{"compound": "PtPdNi2Si4", "space_group": "Pm", "system": "+1.6% biaxial strain in the (001) plane, other dimensions held", "method": "DFT (PBEsol)", "average nearest-neighbor distance ⟨d_NN⟩ [Å]": 2.358, "min. Ni–1NN distance [Å]": 2.356, "distance from Ni to its farthest first-shell neighbor [Å]": 2.838}
{"compound": "Mn5FeGe2 (manganese iron germanide)", "space_group": "Amm2, no. 38", "system": "+3% shear strain between [100] and [010]", "method": "DFT (PBEsol)", "average nearest-neighbor distance ⟨d_NN⟩ [Å]": 2.466, "min. Mn–1NN distance [Å]": 2.447, "distance from Mn to its farthest first-shell neighbor [Å]": 2.648}
{"compound": "ordered Ti0.5Zr0.5Te2", "space_group": "P2/m, no. 10", "system": "+2.4% uniaxial strain along [010], other dimensions held", "method": "rev-vdW-DF2", "average nearest-neighbor distance ⟨d_NN⟩ [Å]": 2.818, "min. Ti–1NN distance [Å]": 2.806, "distance from Ti to its farthest first-shell neighbor [Å]": 2.807}
{"compound": "MgZn5S6 (magnesium zinc sulfide)", "space_group": "Cm, no. 8", "system": "+3% uniaxial strain along [001], other dimensions held", "method": "DFT (PBE)", "average nearest-neighbor distance ⟨d_NN⟩ [Å]": 2.388, "min. S–1NN distance [Å]": 2.375, "distance from S to its farthest first-shell neighbor [Å]": 2.485}
{"compound": "AuGa3 intermetallic", "space_group": "Amm2, no. 38", "system": "+3% shear strain between [010] and [100]", "method": "DFT (PBEsol)", "average nearest-neighbor distance ⟨d_NN⟩ [Å]": 2.686, "min. Ga–1NN distance [Å]": 2.678, "distance from Ga to its farthest first-shell neighbor [Å]": 3.057}
{"compound": "HfZrSn2Te8", "system": "sheet", "method": "DFT (PBEsol)", "average nearest-neighbor distance ⟨d_NN⟩ [Å]": 2.880, "geometric thickness (center to center of the outermost atoms) [Å]": 3.552, "a-axis length [Å]": 7.828, "b [Å]": 14.25, "⟨d⟩ from the Te site to its 3 NNs [Å]": 2.918}
{"compound": "SnMoSe4 (tin molybdenum selenide)", "space_group": "P3m1, no. 156", "system": "on the lattice of SnMoS4", "method": "r2SCAN+rVV10", "average nearest-neighbor distance ⟨d_NN⟩ [Å]": 2.581, "⟨d⟩ from the Se site to its 3 NNs [Å]": 2.582}
{"compound": "ordered MoSe0.5Te1.5", "space_group": "P3m1, no. 156", "system": "+1.5% biaxial strain in the (0001) plane, other dimensions held", "method": "rev-vdW-DF2", "average nearest-neighbor distance ⟨d_NN⟩ [Å]": 2.683, "min. Mo–1NN distance [Å]": 2.583, "distance from Mo to its farthest first-shell neighbor [Å]": 2.741}
{"compound": "Li7VAs4 (lithium vanadium arsenide)", "space_group": "C2/c, no. 15", "system": "+1.2% shear strain between [100] and [010]", "method": "DFT (PBEsol)", "average nearest-neighbor distance ⟨d_NN⟩ [Å]": 2.483, "min. Li–1NN distance [Å]": 2.527, "distance from Li to its farthest first-shell neighbor [Å]": 3.088}
{"compound": "hafnium oxide (HfO2)", "space_group": "P4_2/mnm, no. 136", "system": "on the lattice of NbO2", "method": "DFT (PBEsol)", "average nearest-neighbor distance ⟨d_NN⟩ [Å]": 2.017, "⟨d⟩ from the Hf site to its 6 NNs [Å]": 2.034}
{"compound": "copper(I) chloride (CuCl)", "space_group": "F-43m, no. 216", "system": "on the lattice of CuBr", "method": "DFT (PBE)", "average nearest-neighbor distance ⟨d_NN⟩ [Å]": 2.488, "⟨d⟩ from the Cl site to its 4 NNs [Å]": 2.488}
{"compound": "HfZrSi2O8", "space_group": "I-4m2, no. 119", "system": "+1.6% biaxial strain in the (001) plane, other dimensions held", "method": "DFT (PBE)", "average nearest-neighbor distance ⟨d_NN⟩ [Å]": 1.739, "min. Zr–1NN distance [Å]": 2.192, "distance from Zr to its farthest first-shell neighbor [Å]": 2.283}
{"compound": "tungsten dioxide (WO2)", "space_group": "P4_2/mnm, no. 136", "system": "on the lattice of GeO2", "method": "DFT (PBE)", "average nearest-neighbor distance ⟨d_NN⟩ [Å]": 1.865, "⟨d⟩ from the W site to its 6 NNs [Å]": 1.925}
{"compound": "IrPtSi2 (iridium platinum silicide)", "space_group": "P2_1/m, no. 11", "system": "+1.5% biaxial strain in the (001) plane, other dimensions held", "method": "DFT (PBE)", "average nearest-neighbor distance ⟨d_NN⟩ [Å]": 2.434, "min. Ir–1NN distance [Å]": 2.419, "distance from Ir to its farthest first-shell neighbor [Å]": 3.052}
{"compound": "CdSn3O4 (cadmium tin oxide)", "system": "isolated sheet, on the lattice of MgSn3O4", "method": "r2SCAN meta-GGA", "average nearest-neighbor distance ⟨d_NN⟩ [Å]": 2.178, "geometric thickness (center to center of the outermost atoms) [Å]": 2.386, "⟨d⟩ from the Cd site to its 4 NNs [Å]": 2.183}
{"compound": "B27 iron monoboride", "system": "+2.4% biaxial strain in the (001) plane, other dimensions held", "method": "DFT (PBE)", "average nearest-neighbor distance ⟨d_NN⟩ [Å]": 1.981, "min. B–1NN distance [Å]": 1.816, "distance from B to its farthest first-shell neighbor [Å]": 1.816}
{"compound": "Mg2Cd2P2BrCl", "space_group": "C2, no. 5", "system": "+1.5% uniaxial strain along [010], other dimensions held", "method": "DFT (PBE)", "average nearest-neighbor distance ⟨d_NN⟩ [Å]": 2.484, "min. Cl–1NN distance [Å]": 2.443, "distance from Cl to its farthest first-shell neighbor [Å]": 2.443}
{"compound": "Ba2YNbO6", "space_group": "Fm-3m", "system": "+1.8% shear strain between [110] and [001]", "method": "DFT (PBEsol)", "average nearest-neighbor distance ⟨d_NN⟩ [Å]": 2.202, "min. Ba–1NN distance [Å]": 2.945, "distance from Ba to its farthest first-shell neighbor [Å]": 3.008}
{"compound": "titanium nitride (TiN)", "system": "+3.6% shear strain between [110] and [001]", "method": "DFT (PBE)", "average nearest-neighbor distance ⟨d_NN⟩ [Å]": 2.125, "min. N–1NN distance [Å]": 2.125, "distance from N to its farthest first-shell neighbor [Å]": 2.125}
{"compound": "MnP-type tungsten phosphide", "system": "+1% uniaxial strain along [100], other dimensions held", "method": "DFT (PBE)", "average nearest-neighbor distance ⟨d_NN⟩ [Å]": 2.482, "min. W–1NN distance [Å]": 2.482, "distance from W to its farthest first-shell neighbor [Å]": 2.568}
{"compound": "InSc2N3 (indium scandium nitride)", "space_group": "P-3m1, no. 164", "system": "on the lattice of YSc2N3", "method": "DFT (PBE)", "average nearest-neighbor distance ⟨d_NN⟩ [Å]": 2.305, "⟨d⟩ from the In site to its 6 NNs [Å]": 2.371}
{"compound": "HfZrCN", "space_group": "R3m", "system": "+2% biaxial strain in the (0001) plane, other dimensions held", "method": "DFT (PBE)", "average nearest-neighbor distance ⟨d_NN⟩ [Å]": 2.331, "min. Hf–1NN distance [Å]": 2.320, "distance from Hf to its farthest first-shell neighbor [Å]": 2.336}
{"compound": "NbOS", "system": "isolated sheet, -2.4% biaxial strain in its plane", "method": "DFT (PBEsol)", "average nearest-neighbor distance ⟨d_NN⟩ [Å]": 2.185, "geometric thickness (center to center of the outermost atoms) [Å]": 2.758, "min. Nb–1NN distance [Å]": 2.062, "distance from Nb to its farthest first-shell neighbor [Å]": 2.062}
{"compound": "TiMoSe4", "space_group": "P-3m1", "system": "on the lattice of WMoSe4", "method": "PBE+D3(BJ)", "average nearest-neighbor distance ⟨d_NN⟩ [Å]": 2.524, "⟨d⟩ from the Ti site to its 6 NNs [Å]": 2.523}